{"compound": "monoclinic TlNpSe2Cl", "space_group": "P2_1/m", "method": "r²SCAN+rVV10", "mean Bader charge (Tl) [e]": 0.65, "mean Bader charge (Np) [e]": 1.97, "mean Bader charge (Se) [e]": -0.99, "mean Bader charge (Cl) [e]": -0.66}
{"compound": "monoclinic LiTi3O6", "space_group": "Cm", "method": "r²SCAN+U", "electron density of states mass [m_e]": 7.3, "effective density of conduction states at 300 K [per cm³]": 4.9e+20, "distance to the next conduction band of its spin [eV]": 0.15, "hole mass [m_e]": 6.2, "hole density of states mass [m_e]": 10, "effective density of valence states at 300 K [per cm³]": 8.1e+20}
{"compound": "Ba6Ge2O", "space_group": "P21/c", "method": "DFT-r2SCAN", "electron effective mass [m_e]": 0.73}
{"compound": "triclinic Rb4Ga2S5", "space_group": "P-1", "method": "DFT-HSE06", "calculated least direct gap [eV]": 3.78, "calculated band gap with spin-orbit coupling [eV]": 3.78}
{"compound": "trigonal strontium zinc oxide (SrZnO2)", "space_group": "P3_121", "method": "r²SCAN shifted to the HSE06 gap", "refractive index at long wavelengths": 1.84, "electronic permittivity": 3.40, "refractive index at 589 nm": 1.88, "birefringence at long wavelengths": 0.003, "birefringence at 589 nm": 0.004, "Abbe number": 28}
{"compound": "orthorhombic GaIrS", "space_group": "Pmn2_1", "method": "DFT-r2SCAN", "mean Bader charge (Ga) [e]": 0.70, "mean Bader charge (Ir) [e]": -0.24, "mean Bader charge (S) [e]": -0.46}
{"compound": "rhombohedral ZnIn2TiO6", "space_group": "R3", "method": "r²SCAN shifted to the HSE06 gap", "onset of direct absorption at 1 per μm [eV]": 4.21, "calculated onset above band gap [eV]": 0.21, "onset of direct absorption at 10 per μm [eV]": 4.72, "direct absorption at 589 nm [per μm]": 0.00, "efficiency of an ideal solar cell 0.5 μm thick by direct absorption [%]": 0.0}
{"compound": "Hf2VPtN", "space_group": "P4/mmm", "method": "DFT-r2SCAN", "states at the Fermi level [per eV per atom]": 0.16}
{"compound": "Pd6AuBi", "space_group": "Fm-3m", "method": "DFT-r2SCAN", "field gradient Vzz (Pd) [×10²¹ V/m²]": 8.45, "field gradient's asymmetry (Pd)": 0.02, "quadrupole coupling size (Pd) [MHz]": 135, "highest NQR line (Pd) [MHz]": 40.5, "field gradient Vzz (Au) [×10²¹ V/m²]": 0.00, "field gradient Vzz (Bi) [×10²¹ V/m²]": 0.00}
{"compound": "La2Rh2Zn15", "space_group": "R-3m", "method": "DFT-r2SCAN", "interband ε2 (3 eV)": 10, "interband ε2 (5 eV)": 7.5}
{"compound": "orthorhombic ScNi2Al4", "space_group": "Pnma", "method": "DFT-r2SCAN", "mean Bader charge (Sc) [e]": 1.47, "mean Bader charge (Ni) [e]": -3.26, "mean Bader charge (Al) [e]": 1.26}
{"compound": "rhombohedral La2Cu5Al12", "space_group": "R-3m", "method": "DFT-r2SCAN", "resistivity times mean free path along worst axis [×10⁻¹⁶ Ω m²]": 21.1}
{"compound": "trigonal Ba3MgFe2O9", "space_group": "P-3m1", "method": "r²SCAN+U", "calculated band gap [eV]": 0.0}
{"compound": "rhombohedral Sb16Se3", "space_group": "R-3m", "method": "r²SCAN+rVV10", "electrons per atom (filled shells, Sb 5s)": 1.8, "band centre from the Fermi level (filled shells, Sb 5s) [eV]": -9.40, "electrons per atom (filled shells, Sb 5p)": 3.1, "band centre from the Fermi level (filled shells, Sb 5p) [eV]": -3.54, "electrons per atom (filled shells, Se 4p)": 4.4, "band centre from the Fermi level (filled shells, Se 4p) [eV]": -3.61}
{"compound": "monoclinic CaY2F8", "space_group": "Cm", "method": "DFT-r2SCAN", "energy above hull [meV/atom]": 51, "cohesive energy [eV/atom]": 5.95, "density [g/cm³]": 4.35}
{"compound": "4H-zinc selenide", "lab value": "ZnSe (F-43m): hole mass = 0.6 m_e (density-of-states)", "method": "DFT-r2SCAN", "electron density of states mass [m_e]": 0.13, "effective density of conduction states at 300 K [per cm³]": 1.2e+18, "distance to the next conduction band [eV]": 0.96, "hole mass [m_e]": 0.98, "hole density of states mass [m_e]": 1.6, "effective density of valence states at 300 K [per cm³]": 4.9e+19}